DFT results

Mg6S5Se (C2/m)
functional: DFT-PBEsol
calculated bandgap energy: 2.50 eV

TaAg (P4/mmm)
functional: hybrid DFT (HSE06)
calculated bandgap energy: 0.00 eV